DFT results

Compound & Space group & Case & Method & Remark & Result \\
\hline
Li2MnF5 & C2/c & +2% uniaxial strain along [010], other dimensions held & TPSS & not the ground state & largest on-site spin moment 3.197 Bohr magnetons \\
Sn$_{2}$Cu$_{3}$Ag$_{3}$ & Pmm2 & (001) biaxial strain, ε = +2% & MACE-MPA-0 (machine-learned potential) & - & ΔE vs. the undeformed cell 3.595 meV atom⁻¹; average in-plane normal stress (+ tensile, − compressive) 1.679 GPa \\